Calculated properties

crystal; space group; case; method; remark; result
NaLiAg2Cl4; #25; -; DFT-PBEsol; -; CBM effective mass 0.36 m_e
NiCu2Al4; #160; (11-20) surface, 4.1 Å thin film; MACE-MPA-0 (machine-learned potential); -; surface energy per unit area 1.19 J/m²
Mg3Zn4CdS8; Pm; -; PET-OMAD-S+D3(BJ) (machine-learned potential); -; heat of formation -1.06 eV per atom
Cd3SSeTe; Imm2; -; Stillinger-Weber (force field); -; cell volume per atom 28.6 Å^3/atom
In2GaP2Sb; #156; (11-20) surface, 8.5 Å thin film; hybrid DFT (HSE06); -; E_vac − E_VBM 5.23 eV
Li2TaNbO6; #146; neutral Nb-on-Li antisite (site 1 of 2), 40-atom supercell; DFT-PBE; -; "average outward movement of the atoms coordinating the defect site -0.070 Å; greatest distance moved by any host atom 0.278 Å"
BaSr2Ti3O9; #164; -; DFT-PBE; -; bulk modulus K 168 GPa
wurtzite AlN; -; neutral N vacancy, 36-atom supercell; r2SCAN+D3(BJ)-ATM; -; "total spin magnetic moment of the cell 1 μB; maximum local spin moment 0.026 μB"
ZrTi2Ga4; #139; neutral Ga vacancy, 28-atom supercell; DFT (r2SCAN); -; "average outward movement of the atoms coordinating the defect site -0.057 Å; greatest distance moved by any host atom 0.070 Å"
HfW; #221; (110) surface, 11.6 Å thin film; DFT-PBE; -; work function φ 4.32 eV
Ta3MoCo2; #42; (110) surface, 8.6 Å thin film; DFT-PBE; -; work function φ 4.33 eV
monoclinic LiYO2; #14; (010) surface, 9.1 Å thin film; HSE06@PBE; -; conduction band minimum below the vacuum level 1.37 eV
AlGa3N2P2; #156; neutral P vacancy (next to 3 Al and 1 Ga), +2.4% biaxial (0001) strain, 32-atom supercell, elemental reference states; PET-OMAD-S (machine-learned potential); -; defect formation enthalpy ΔHf 2.23 eV
ordered Sn0.5Ge0.5Se; #11; ultrathin sheet, 2-layer slab; DFT-PBEsol; -; computed bandgap 0.65 eV
MgZnO2; P-4m2; neutral Mg vacancy, 32-atom cell, from the pure elements; r2SCAN+D4; doubtful: it includes the strain energy of another functional's geometry; defect formation enthalpy ΔHf 8.99 eV
HfVS4; C2/m; -; optB88-vdW; -; "average DOS within approximately ±0.2 eV of the Fermi level 0.485 states/eV per atom; spin polarization P close to the Fermi level 81.63 %; maximum local spin moment 1.000 μB"
ZrO2; #137; (100) surface, 3.6 Å thin film; DFT-PBE; -; E_vac − E_VBM 6.25 eV
WMoS2Se2; #187; neutral F interstitial, vs. pure elements, 24 atoms/cell; PBE+D3(BJ); -; defect formation enthalpy ΔHf 0.86 eV
Ge2Sc2Se5; P-3m1; sheet, 2 layers; r2SCAN+rVV10; -; E_vac − E_VBM 5.97 eV
MgNiO2; R-3m; neutral O vacancy, 28-atom cell; DFT (LDA); -; "total spin magnetic moment of the cell 12 μB; maximum local spin moment 1.497 μB"
Zn6Se3Te2S; #1; -; PBE+rVV10L+U; -; orientationally averaged effective hole mass (harmonic average) 0.264 m_e
InAuCuSb; #156; (11-20) surface, 6.5 Å thin film; DFT-PBE; -; computed bandgap 0.00 eV
WSSe; -; P substituting for S in a sheet, 1 in 12; revTPSS; doubtful; E_vac − E_VBM 5.70 eV
Zr2TiN3; #139; -; DFT (r2SCAN); -; average DOS within approximately ±0.2 eV of the Fermi level 0.368 states/eV per atom
Ca2ZrRuO6; #87; -; DFT-PBE; doubtful: it includes the strain energy of another functional's geometry; heat of formation -2.53 eV per atom
wurtzite LiF; -; H at the F position, substituted fraction x = 1/18; DFT-PBEsol; -; substitutional energy 5.20 eV
GaS; #166; ultrathin sheet, 4-layer slab; PBEsol+D3(BJ); -; conduction band minimum below the vacuum level 4.03 eV
BiSbTe3; -; neutral Bi-on-Te antisite (next to 1 Bi and 2 Sb) in a sheet, 20-atom cell, from the pure elements; MACE-MPA-0+D3(BJ) (machine-learned potential); -; defect formation enthalpy ΔHf 0.59 eV
wurtzite SiC; -; (10-10) surface, slab thickness 13.3 Å, H-passivated; WC; -; conduction band minimum below the vacuum level 2.41 eV
Al2GeSiO7; #8; (010) surface, 11.8 Å thin film; DFT (LDA); -; computed minimum direct energy gap 3.009 eV
SnSb2Te4; #166; ultrathin sheet, 1-layer; DFT (LDA); -; computed bandgap 0.65 eV
MgCd2Zn3O6; -; (10-10) film, about 10 Å thick ({11-20} on the underlying hexagonal axes); DFT-PBE; -; "unit-cell edge length a 5.474 Å; unit-cell parameter b 5.889 Å; average nearest-neighbor distance ⟨dNN⟩ 1.986 Å; thickness between the outermost atoms 8.465 Å"